Calculated properties

1. Hf2TiCN2 (space group Imm2), neutral carbon-on-nitrogen antisite (C_N) (site 2 of 2), 30-atom supercell: PBE mean outward displacement of first-shell atoms from the defect site -0.021 Å, max. displacement of host atoms 0.046 Å